Computed values

Q: What does SevenNet-l3i5 (machine-learned potential) give for a neutral Ga interstitial in YCo3Ga2 (space group P6/mmm) (36-atom cell, from the pure elements)?
A: The formation energy is 0.96 eV.

Task: estimate the hybrid DFT (HSE06) result for In4Rh5Mn(110) (space group No. 123) (4.5 Å film).
Answer: computed band gap 0.00 eV

Q: What does DFT-PBEsol give for LaNi2PN (space group Cmcm)?
A: The formation energy is -0.96 eV/atom.

Task: estimate the DFT-PBEsol result for the (100) surface of TiAgAl2 (space group I-4m2) (3.9 Å film).
Answer: density of states within about 0.2 eV of the Fermi level 1.315 states/eV per atom

Q: What does hybrid DFT (HSE06) give for the (010) surface of Ag2SbS3 (space group Imm2) (11.8 Å film) (remark: doubtful: it includes the strain energy of another functional's geometry)?
A: The surface energy is 0.16 J/m2.

Task: estimate the DFT-PBEsol result for InCu2Ce(110) (space group No. 225) (4.7 Å film).
Answer: magnetic moment 0.26 μB/atom

Q: What does WC give for GaMn2Mo(110) (space group No. 123) (4.2 Å film) (remark: doubtful)?
A: The density of states within about 0.2 eV of the Fermi level is 0.935 states/eV per atom, the spin polarisation near the Fermi level is 9.58 % and the largest spin moment on one atom is 3.200 μB.

Task: estimate the rVV10 result for a two-dimensional crystal of PtHfS3Se (space group No. 6) (1 layer).
Answer: cleavage energy 0.41 J/m2

Task: estimate the BLYP result for ZnRhSr2(11-20) (space group No. 160) (4.3 Å film) (remark: doubtful).
Answer: work function 1.37 eV

Q: What does DFT (r2SCAN) give for Sn substituting for Sc in Mg2ScBiO6 (space group R3) (1 in 7)?
A: The lattice constant a is 5.306 Å, the lattice constant c is 14.25 Å, the mean distance from the doped site to its 6 nearest neighbours is 2.089 Å and the change in volume per atom is 0.498 %.

Q: What does HSE03 give for R-niobium pentoxide(010) (9.6 Å film) (remark: doubtful: it includes the strain energy of another functional's geometry)?
A: The surface energy is 0.81 J/m2.

Q: What does PET-OMAD-S (machine-learned potential) give for C substituting for As (site 1 of 3) in AgSn2As3 (space group Cc) (1 in 18)?
A: The substitution energy is 2.47 eV.